crystal  symmetry  system  functional  remark  result
ordered Ba0.5Ca0.5Sn  Amm2, No. 38  -  r2SCAN meta-GGA  -  shear modulus μ 19 GPa; Young's modulus 48 GPa
Au6Rb3Se5Tl  P-62c, No. 190  -  r²SCAN+rVV10  -  formation energy from the elements -0.54 eV atom⁻¹
As16Be7PdSn8  I-4, No. 82  -  r²SCANh  -  density 5.36 g/cm³; formation energy with respect to competing phases 47 meV/atom
MnN2Sr  P2_1/c, No. 14  -  r2SCAN meta-GGA  -  largest atomic magnetic moment 1.90 Bohr magnetons; μ_0M_s 0.00 T; FM stabilisation energy against the most favourable competing order -102 meV per magnetic atom
BBaF2GaO3  P6_3/m, No. 176  nickel incorporated on the boron sublattice  the study of a defect (r²SCAN, against HSE06's band edges)  -  E_form (mid-gap Fermi level, growth conditions favoring the defect) 3.11 eV
Cd2P3SbSn2  C2, No. 5  -  the study of doping limits (r²SCAN, against HSE06's band edges)  -  n-type doping limit below the conduction band minimum -0.40 eV; p-type Fermi level limit above Ev 0.05 eV
InSiTe3  P-31m  (0001) surface  r²SCAN+rVV10  -  specific surface energy 0.14 J m⁻²
AgCdInSe3  C222_1, No. 20  -  r²SCAN+rVV10  -  computed energy gap 0.51 eV
Cu3Pt5  R-3m, No. 166  helium interstitial  r2SCAN meta-GGA  -  ΔV_rel(He_i) 6.6 Å³; net cell magnetic moment change ΔM for one added He atom 0.00 Bohr magnetons
Cu4Si4ThU  P4/mmm, No. 123  boron interstitial  r2SCAN meta-GGA  -  B–host binding energy for a single guest atom -1.92 eV; ΔV_rel(B_i) 11.2 Å³; net cell magnetic moment change ΔM for one added B atom 0.12 Bohr magnetons
GeIn4S4  Pa-3, No. 205  hydrogen interstitial  the study of a defect in HSE06 (with r²SCAN's lattice and size correction)  -  formation energy of interstitial H⁺ at the valence band maximum (HSE06, relative to H2 gas) -0.36 eV
O7Sb2Sr2  P-1, No. 2  -  r2SCAN meta-GGA  -  formation energy from the elements -2.13 eV atom⁻¹
ordered Ag2Te0.5Se2.5  P-1, No. 2  -  r²SCAN+rVV10  -  net magnetization 0.00 μ_B/atom
(110)-oriented Cs2P2Si surface  Ibam, No. 72  -  r2SCAN meta-GGA  -  specific surface energy 0.14 J m⁻²
As2MoO10Te2  C2/c, No. 15  -  r²SCAN+rVV10  -  formation energy from the elements -1.39 eV atom⁻¹
AlKTe2  I4/mcm, No. 140  -  HSE06 hybrid DFT  -  computed Eg^dir 2.54 eV
half-Heusler YPdSb  F-43m  (110) surface  r2SCAN meta-GGA  -  specific surface energy 1.25 J m⁻²
ScZr7  Immm, No. 71  -  r2SCAN meta-GGA  -  formation energy from the elements 0.01 eV atom⁻¹
Zn4Cr3Sb(P2O7)4  P1  -  HSE06 hybrid DFT  the magnetic order is undecided  largest atomic magnetic moment 3.08 Bohr magnetons; μ_0M_s 0.11 T; FM stabilisation energy against the most favourable competing order -1 meV per magnetic atom
Al4NiY  Cmcm, No. 63  -  r2SCAN meta-GGA  -  shear modulus μ 67 GPa; Young's modulus 164 GPa
Ba3O6Sb2  P-1, No. 2  -  r2SCAN meta-GGA  -  net magnetization 0.00 μ_B/atom
O10Sn3Ti2  P4_2/mnm, No. 136  -  derived from HSE06, and from the study of self-trapping (r²SCAN, with the carrier's self-interaction removed), with any spin-orbit correction  -  computed bandgap with any SOC correction, minus the depth of the hole polaron level 2.27 eV
Ba2CoZr3F20  P1  -  HSE06 hybrid DFT  -  computed energy gap 2.99 eV
celestine (O4SSr)  -  -  HSE06 hybrid DFT  -  computed Eg^dir 8.16 eV
Bi2O2Se  I4/mmm, No. 139  -  DD-RSH-CAM with spin-orbit coupling  -  computed DD-RSH-CAM direct–fundamental gap difference Eg,dir − Eg 0.87 eV
CsNdS2  P6_3/mmc, No. 194  start: r²SCAN  G0W0@r²SCAN  4f levels left out  lowest direct QP gap from one-shot GW starting from r2SCAN 4.29 eV; G₀W₀/r²SCAN gap difference Eg(direct) − Eg(fundamental) 0.41 eV
Fe2HoSi2  I4/mmm, No. 139  -  r2SCAN meta-GGA  -  shear modulus μ 72 GPa; Young's modulus 183 GPa
BiBrO3Ti  C2/m, No. 12  -  HSE06 hybrid DFT  -  mean atomic volume 18.0 Å^3/atom
ordered Cd0.75Zn0.25Te  I-42m, No. 121  antimony incorporated on the tellurium sublattice  the study of a defect (r²SCAN+rVV10, against HSE06's band edges, with one trapped carrier's self-interaction removed)  -  E_form (mid-gap Fermi level, growth conditions favoring the defect) 0.56 eV; formation energy of the defect on its preferred site (Fermi level at midgap, most favourable chemical potentials) 0.56 eV
Li8Nb2O9  P-1  -  HSE06 hybrid DFT  -  computed Eg^dir 4.96 eV; computed band-gap energy (incl. SOC) 4.94 eV
(100)-oriented GaPtZr4 surface  P4/mcc, No. 124  -  r2SCAN meta-GGA  -  electron work function 3.79 eV
Ir2O6Ra  P-31m, No. 162  -  r2SCAN meta-GGA  -  largest atomic magnetic moment 0.39 Bohr magnetons; μ_0M_s 0.00 T; FM stabilisation energy against the most favourable competing order -11 meV per magnetic atom